diamond (C), Nb_C defect, charge -1, spin 1, about Td symmetry, nucleus: C with 4 C at 1.54 Å, 4.36 Å from the atom with the most spin, mean of 12 alike | r2SCAN on HSE06 geometries (remark: in a test radical the isotropic part was over 25% off the all-electron value) | isotropic HFCC for ¹³C 1.95 MHz | ¹³C anisotropic hyperfine parameter b (A∥ = a + 2b) 0.26 MHz
3C-SiC (F-43m), Cu on Si's site, 3C polytype, charge -2, spin 1/2, about C1 symmetry, nucleus: C with 4 Si at 1.87 to 1.91 Å, 4.76 Å from the atom with the most spin, the lower in isotropic coupling's size of 2 such | HSE06 | isotropic HFCC for ¹³C 9.03 MHz | ¹³C anisotropic hyperfine parameter b (A∥ = a + 2b) 1.56 MHz | spin density integrated over the atom's Voronoi cell 0.014 electrons | s contribution to the site's PAW-sphere spin magnetisation 0.001 electrons | spin-up minus spin-down p occupation in the atom's PAW sphere 0.008 electrons